Calculated properties

compound	symmetry	system	theory	remark	result
adsorption structure of BCl3 on bare, non-hydroxylated β-Ga2O3(010)	-	coverage 0.73 per nm², reacted: split into BCl2 (on Ga and O) and Cl (on Ga), 1 B-Cl bond opened	HSE06-D3//r2SCAN+rVV10	not checked against measurements; the surface is metastable, as it has a lower form; other products may be lower	adsorption energy of the reacted state relative to the gas-phase molecule (negative if exothermic) -4.25 eV
gas-phase reaction NbF5(NCMe) → NbF5 + MeCN	-	NCMe: acetonitrile	PBE0-D3(BJ)	-	reactant Nb-N distance to the leaving group 2.326 angstrom; total Wiberg-Mayer bond order to the dissociating ligand 0.30; relaxed force constant of the breaking bond 88 N/m; q_Bader(leaving ligand) in the reactant 0.09 e; electronic dissociation energy to unrelaxed fragments 115 kJ mol⁻¹
clean Cu(111)	-	reaction Hf(NO3)4 → HfN4O12* (with its ring open) at a full inhibitor layer of acetic acid (bound by AcOH → C2H3O2* + ½ H2; 6.7 per nm²), less one molecule per cell,, A = 1.48 nm², P = 10 Pa	transition-state theory on r2SCAN+rVV10	not checked against measurements; the inhibitors move aside, over an unknown barrier; the top may be a constrained point on the way into the layer; with estimated vibrations	log10(r_net / s⁻¹) per site at 150 °C, competing reactions neglected 4.1; log10(r_net / s⁻¹) per site at 250 °C, competing reactions neglected 4.0; log10(r_net / s⁻¹) per site at 350 °C, competing reactions neglected 3.9
gas-phase reaction MoO2Br2 + cyclo[OSiH2OSiH2OSiH2] → MoO2(OSiH2OSiH2OSiH2Br)Br	-	second reactant: a molecular model of a siloxane ring of three Si; surface modeled: silica	transition-state theory with Eckart tunneling on ωB97M-V//ωB97X-D3(BJ)	not checked against measurements	log10 of the reaction efficiency k/k_coll at 100 °C in the high-pressure limit -18.0; log10 of the reaction efficiency k/k_coll at 200 °C in the high-pressure limit -15.4; log10 of the reaction efficiency k/k_coll at 300 °C in the high-pressure limit -13.7; log10 of the reaction efficiency k/k_coll at 400 °C in the high-pressure limit -12.5
amorphous In-Zn oxide (In:Zn = 1:1)	-	In atom (bonded to 5 O; to 6 O without the defect; 2.60 Å from the defect) at an O vacancy (charge +2; the missing O was bonded to 3 In and 1 Zn; nearest metals In at 2.1 Å, Zn at 2.5 Å, In at 2.6 Å, In at 2.6 Å and In at 3.5 Å)	DFT (r2SCAN)	not checked against measurements; a learned potential made the glass; includes a lasting rearrangement of the glass; without the cell's charged background, about 0.2 eV higher per unit of positive charge; with the core hole its sign may differ	initial-state In 1s core-level binding energy shift relative to the In average in the defect-free film -0.27 eV; defect-induced initial-state shift in the In 1s binding energy of the same atom -0.23 eV
rutile TiO2 with 2 Sc for Ti and 2 Ta for Ti in 8 formula units	-	lowest arrangement found, stress-free, space group Imma, the ideal rutile cell's axes a ≤ b	PBEsol on r2SCAN+rVV10 geometries	not checked against measurements	average tantalum Born charge along a 7.58 e; mean Born effective charge Z*bb of Ta 7.58 e; Born effective charge along c averaged over all Ta ions 7.34 e; average oxygen Born charge along a -2.87 e; mean Born effective charge Z*bb of O -2.87 e; Born effective charge along c averaged over all O ions -3.40 e
complex of H with a Si dangling bond (back-bond atoms: Ge, O, Si) near the interface of HfO2/SiO2 on Si0.5Ge0.5(001) held at the in-plane lattice constant of Si	-	depth 0.4 Å in Si0.5Ge0.5, interface 4 = lower (001) Si0.5Ge0.5 face meeting SiO2	DFT (r2SCAN)	one site in one model; a lower structure may be missing; the same calculation in HSE06 missed its lab check	binding energy (positive if bound) relative to interstitial H 6.7 Å into the Si0.5Ge0.5 (Fermi level at mid-gap of Si0.5Ge0.5) 2.65 eV; binding energy (positive if bound) relative to interstitial H 6.7 Å into the Si0.5Ge0.5 (Fermi level at the CBM of Si0.5Ge0.5) 2.33 eV
amorphous In-Ga-Zn-O (In:Ga:Zn = 5:1:6)	-	In atom (neighbours O at 2.08, 2.13, 2.18, 2.26, 2.28 and 2.44 Å; nearest metal In at 3.17 Å; 1.74 Å from the defect) at an O vacancy (charge +2; the missing O was bonded to 4 In; nearest metals In at 1.7 Å, In at 2.1 Å, In at 2.3 Å, In at 2.5 Å and Zn at 3.2 Å)	DFT (r2SCAN)	not checked against measurements; a learned potential made the glass; includes a lasting rearrangement of the glass; without the cell's charged background, about 0.2 eV higher per unit of positive charge; with the core hole its sign may differ	initial-state In 1s core-level binding energy shift relative to the In average in the defect-free film 0.24 eV; defect-induced initial-state shift in the In 1s binding energy of the same atom 0.75 eV
amorphous In-Ga-Zn-O (In:Ga:Zn = 1:1:2)	-	Zn atom (bonded to 4 O; 3.79 Å from the defect) at an O vacancy (charge 0; the missing O was bonded to 2 Ga and 1 Zn; nearest metals Ga at 1.6 Å, Ga at 1.6 Å, Zn at 2.4 Å, Zn at 3.2 Å and Zn at 3.6 Å)	HSE06 on r2SCAN geometries	such values missed their lab check; a learned potential made the glass	⁶⁷Zn NMR quadrupolar coupling parameter C_Q 14.1 MHz
COH* → OH* + C* on the Mo/N-terminated β-Mo2N(001) surface	-	-	rev-vdW-DF2	not checked against measurements	surface reaction energy ΔE, each adsorbate in its own cell -1.42 eV
charge-compensated Mg-doped tetragonal ZrO2 (P42/nmc) with Mg on 3.12% of cation sites and vacancies on 1.56% of O sites	-	on a (001) polar-phase template at -1% epitaxial strain, in its own energetically favored orientation, one Zr31MgO63 quasirandom configuration	DFT (LDA)	the same calculation in r2SCAN+rVV10 missed its lab check	mean static relative permittivity at constant strain 38.4; clamped out-of-plane static dielectric constant with the c axis lying in the film plane 48.9; smallest principal static relative permittivity, strain-clamped 20.6; intermediate principal value of the clamped static dielectric tensor 45.0; maximum principal static dielectric constant, strain-clamped 49.6
cristobalite-like GeSe2	I-42d	F on Se's site	hybrid DFT (HSE06)	-	shortest F–Ge bond length, q = +1 2.00 angstrom; displacement of F from the lattice site in charge state +1 0.97 angstrom; shortest F–Ge bond length, q = 0 1.76 angstrom; displacement of F from the lattice site in charge state 0 0.87 angstrom; shortest F–Ge bond length, q = -1 1.75 angstrom; displacement of F from the lattice site in charge state -1 1.09 angstrom
interstitial O at a Σ9 (221)[1-10] symmetric tilt grain boundary in CsCl-prototype RuAl	-	areal solute density 1/0.80 nm⁻²	DFT (PBEsol)	not checked against measurements	effect of solute on work of separation, per solute atom, Rice-Wang (positive = cohesion-enhancing, negative = embrittling), without solute rearrangement to other surface sites -0.70 eV
cubic yttria	-	oxygen self-interstitial, lowest-energy configuration for each charge state	hybrid DFT (HSE06)	not checked against measurements	ΔEf (q = 0) at a hydrostatic volume change ΔV/V0 = -1.5% 109 meV; ΔEf (q = 0) at a hydrostatic volume change ΔV/V0 = +1.5% -107 meV; E_f(ε) − E_f(0) for charge state q = 0, biaxial strain ε = -2% in the (001) plane, most favorable orientation 96 meV; E_f(ε) − E_f(0) for charge state q = 0, biaxial strain ε = +2% in the (001) plane, most favorable orientation -203 meV; change in defect formation energy at -1% strain under uniaxial stress along [110] for charge state 0, most favorable orientation -11 meV; change in defect formation energy at +1% strain under uniaxial stress along [110] for charge state 0, most favorable orientation -77 meV
the gas-phase reaction Zn(tBu)2 → ZnH(tBu) + Me2C=CH2	-	-	CCSD(T)//PBE0-D3(BJ)	not checked against measurements	ΔH^‡(298 K), single step 188.2 kJ mol⁻¹
the aqueous equilibrium [Zn(C2H3O2)(H2O)5]⁺ ⇌ [Zn(C2H3O2)(OH)(H2O)3] + H2O + H⁺	-	ligand, in any protonation state: acetate	PBE0-D3(BJ)/SMD//B3LYP-D4 with 12 explicit outer waters	the same calculation in ωB97M-V/SMD missed its lab check; the method's mean absolute error on like measurements is 2.2 log units	pKa (25 °C) 5.6